Computed values

| formula | symmetry | case | theory | density of states N(E) averaged over approximately E_F ± 0.2 eV [states/eV per atom] |
|---|---|---|---|---|
| NbWB2 (010) surface | #38 | 6.4 Å film | DFT-PBE | 0.479 |